Simulation summary

monoclinic Ag3In2AlO6 in C2/m, No. 12 | HSE06 hybrid DFT | theoretical band gap 2.03 eV
monoclinic K3Y2ScS6 in C2, No. 5 | r2SCAN meta-GGA | energy of formation -2.13 eV per atom
trigonal In3GaSe4 in P3m1, No. 156 | r2SCAN with the gap of HSE06, with independent particles | film's extinction coefficient k at 248 nm 2.36 | film's refractive index n at 248 nm 2.71
cubic Mg6Sn2NH in Fm-3m, No. 225, (331) facet | r2SCAN meta-GGA | surface energy 0.77 J/m²
orthorhombic BaPbFeNbO6 in Pmn21, No. 31 | r2SCAN meta-GGA | energy of formation -2.40 eV per atom
triclinic Li2Ba3Zr(PO4)4 in P-1, No. 2 | HSE06 hybrid DFT (remark: with a line 87% as strong at 1096 cm⁻¹) | frequency of the strongest infrared line in HSE06 968 cm⁻¹
GeSi5 in P-3m1 | r2SCAN+rVV10 | net moment 0.00 μB per atom
monoclinic GaAl3N4 in Pm, No. 6 | r2SCAN meta-GGA | energy of formation -1.38 eV per atom
tetragonal GaGeNbO6 in P42nm, No. 102 | Meep, on r2SCAN with the gap of HSE06 | wire-grid extinction ratio at 193 nm 30.0 dB | wire-grid transmittance at 193 nm 27 %
orthorhombic CaNi2Al8 in Pbam, No. 55 | r2SCAN meta-GGA | net moment 0.00 μB per atom
hexagonal NiMoN2 in P63/mmc, No. 194 | r2SCAN meta-GGA | shear modulus 155 GPa | Young's modulus 394 GPa
monoclinic In2TeSe4 in C2/m, No. 12 | r2SCAN+rVV10 | theoretical band gap 0.89 eV
tetragonal Be2Al3BS8 in P-4, No. 81 | HSE06 hybrid DFT | theoretical band gap 3.63 eV
rhombohedral Ti2CoRu2IrAl2 in R3m, No. 160, (0001) facet, no spin | DFT (PBEsol) | surface energy 3.19 J/m²
CsRbZrTe3 in P21/c, (11-1) surface | r2SCAN meta-GGA | surface energy 0.21 J/m²
InSn5Te4 in I4/mmm | r2SCAN meta-GGA | net moment 0.00 μB per atom